Calculated properties

With LDA, we obtain for ordered Rb0.5Na0.5ZnP (P4mm, #99) a volume per atom of 21 Å^3/atom.
With G0W0+BSE, we obtain for BaSrCdF6 (Imm2, #44) a binding energy of the lowest Q = 0 exciton of 1.589 eV, a lowest optically allowed excitonic transition energy of 6.843 eV and a real part of the complex refractive index at 589 nm with excitonic effects of 1.556.